formula & space group & theory & remark & result \\
\hline
Rh-Zn-Al compound Rh$_{2}$ZnAl & #123 & PET-MAD-S 1.6 (machine-learned potential) & - & elastic constant C44 110.0 GPa; Poisson's ratio (Hill average) 0.267; longitudinal speed of sound in a polycrystal 5.812 km/s; transverse speed of sound in a polycrystal 3.279 km/s; elastic Debye temperature 458.5 K \\
Pd-In compound PdIn$_{2}$ & #140 & SevenNet-l3i5 (machine-learned potential) & - & elastic constant C44 14.01 GPa; Poisson's ratio (Hill average) 0.388; longitudinal speed of sound in a polycrystal 3.131 km/s; transverse speed of sound in a polycrystal 1.338 km/s; elastic Debye temperature 163.2 K \\
V-Au compound VAu$_{3}$ & #139 & SevenNet-l3i5 (machine-learned potential) & not the ground state; doubtful: it relaxed to a cell whose proportions differ from the given one's by over 8% & elastic constant C44 50.87 GPa; Poisson's ratio (Hill average) 0.409; longitudinal speed of sound in a polycrystal 3.245 km/s; transverse speed of sound in a polycrystal 1.275 km/s; elastic Debye temperature 166.6 K \\
La-Cu-Zn-Al compound La$_{2}$CuZnAl$_{6}$ & #99 & PET-OMat-S (machine-learned potential) & - & elastic constant C44 61.69 GPa; Poisson's ratio (Hill average) 0.233; longitudinal speed of sound in a polycrystal 5.489 km/s; transverse speed of sound in a polycrystal 3.239 km/s; elastic Debye temperature 392.6 K \\
Ti-Ir-Al compound Ti$_{2}$IrAl$_{3}$ & #166 & SevenNet-0 (machine-learned potential) & - & elastic constant C44 44.41 GPa; Poisson's ratio (Hill average) 0.350; longitudinal speed of sound in a polycrystal 5.527 km/s; transverse speed of sound in a polycrystal 2.655 km/s; elastic Debye temperature 355.5 K \\
In3Al2P3As2 & R3m & PET-OMat-S+D3(BJ) (machine-learned potential) & - & elastic constant C44 29.20 GPa; Poisson's ratio (Hill average) 0.288; Vickers hardness (empirical estimate) 5.045 GPa; longitudinal speed of sound in a polycrystal 5.068 km/s; transverse speed of sound in a polycrystal 2.767 km/s; elastic Debye temperature 316.8 K \\
B$_{2}$NP & #115 & PET-OMat-S (machine-learned potential) & - & elastic constant C44 226.6 GPa; Poisson's ratio (Hill average) 0.164; Vickers hardness (empirical estimate) 29.50 GPa; longitudinal speed of sound in a polycrystal 12.41 km/s; transverse speed of sound in a polycrystal 7.874 km/s; elastic Debye temperature 1250 K \\
Zr$_{2}$Si$_{3}$C$_{5}$ & #119 & MACE-MPA-0 (machine-learned potential) & - & elastic constant C44 20.82 GPa; Poisson's ratio (Hill average) 0.396 \\
Ta-Ir-Co compound Ta$_{2}$IrCo$_{3}$ & #166 & PET-OMat-S (machine-learned potential) & - & elastic constant C44 122.7 GPa; Poisson's ratio (Hill average) 0.288; longitudinal speed of sound in a polycrystal 5.205 km/s; transverse speed of sound in a polycrystal 2.840 km/s; elastic Debye temperature 395.8 K \\
La-Au-Cu-Ga compound LaAuCuGa & #160 & MACE-MPA-0 (machine-learned potential) & - & elastic constant C44 25.69 GPa; Poisson's ratio (Hill average) 0.346; longitudinal speed of sound in a polycrystal 3.421 km/s; transverse speed of sound in a polycrystal 1.661 km/s; elastic Debye temperature 199.6 K \\
SbInSe$_{2}$ & #166 & r2SCAN & - & elastic constant C44 35.83 GPa; Poisson's ratio (Hill average) 0.266; longitudinal speed of sound in a polycrystal 3.413 km/s; transverse speed of sound in a polycrystal 1.929 km/s; elastic Debye temperature 212.2 K \\
Ba$_{2}$GeSiN$_{4}$ & #82 & MACE-MPA-0+D3(BJ) (machine-learned potential) & - & elastic constant C44 50.98 GPa; Poisson's ratio (Hill average) 0.316; longitudinal speed of sound in a polycrystal 5.461 km/s; transverse speed of sound in a polycrystal 2.831 km/s; elastic Debye temperature 382.7 K \\
LaZr2Ir2 & I4/mmm & PET-MAD-S 1.6 (machine-learned potential) & - & elastic constant C44 4.36 GPa; Poisson's ratio (Hill average) 0.422; longitudinal speed of sound in a polycrystal 3.687 km/s; transverse speed of sound in a polycrystal 1.357 km/s; elastic Debye temperature 161.8 K \\
silver vanadium telluride (Ag$_{3}$VTe$_{4}$) & #215 & PBEsol & - & elastic constant C44 6.49 GPa; Poisson's ratio (Hill average) 0.326; longitudinal speed of sound in a polycrystal 2.345 km/s; transverse speed of sound in a polycrystal 1.192 km/s; elastic Debye temperature 126.9 K \\
MgCd$_{4}$Se$_{2}$Te$_{3}$ & #119 & SevenNet-0 (machine-learned potential) & - & elastic constant C44 15.54 GPa; Poisson's ratio (Hill average) 0.365; longitudinal speed of sound in a polycrystal 3.162 km/s; transverse speed of sound in a polycrystal 1.456 km/s; elastic Debye temperature 152.2 K \\
tantalum nickel arsenide (TaNiAs) & #194 & PET-OMat-S (machine-learned potential) & - & elastic constant C44 70.13 GPa; Poisson's ratio (Hill average) 0.372; longitudinal speed of sound in a polycrystal 4.650 km/s; transverse speed of sound in a polycrystal 2.099 km/s; elastic Debye temperature 287.0 K \\